[r2SCAN+rVV10 shifted to the HSE06 gap] rhombohedral YAgSe2 (yttrium silver selenide) (space group No. 166): no(589 nm) = 2.46, real part of the refractive index for E ∥ c at 589 nm = 2.68